Simulation summary

Task: estimate the r2SCAN+rVV10 result for MgHfN2 (I41/amd).
Answer: net magnetization 0.00 μB/atom

Task: estimate the r2SCAN+rVV10 result for FeIn15P16 (I-43m).
Answer: net magnetization 0.00 μB/atom